DFT results

wurtzite AlN (space group P63mc), interstitial O, net spin 1 μB at charge +1 and 0 μB at charge 0 | DD-r2SCAN (remark: the same atoms are lower as another defect; other motions may carry the capture; such barriers missed their lab check, and real ones can be far lower) | Marcus barrier height for electron trapping at the defect with charge +1 2.17 eV